Calculated properties

Compound & Symmetry & Case & Functional & Remark & N(E) within ~0.2 eV of EF [states/eV per atom] & Spin polarization near the Fermi level [%] & Maximum local spin moment [Bohr magnetons] \\
\hline
TiCo3 & #166 & (0001) facet, 12.3 Å film & BEEF-vdW & doubtful & 1.216 & -66.32 & 1.333 \\
CrMnSe4 & P2/m & sheet, 2 layers & DFT-LDA & - & 0.420 & 67.44 & 3.028 \\